Calculated properties

Formula  Symmetry  Case  Method  Remark  Result
ScF3(100) at its sixfold site  -  reaction ScCl2* + F* + SiCl4(g) → ScCl3* + SiFCl3(g) at a top Sc atom (originally bonded to 6 F), 1.62 nm² cell  ωB97M-V//r2SCAN+rVV10  not checked against measurements; a state may be metastable  ligand uptake energy (negative = exothermic) 0.12 eV
BP  #216  Shockley partial of 90° character, Burgers vector 1/6⟨112⟩, line along ⟨110⟩, glide plane (111), core structure: glide set, with the single-period reconstruction, dipole array with cores 16 Å apart  HSE06 on r2SCAN geometries  the same calculation in r2SCAN missed its lab check; the cell has little or no gap, so it may not be converged; an electronic state is unsure  core energy relative to the lowest-energy core structure in r2SCAN, average of the B and P cores 0.127 eV/Å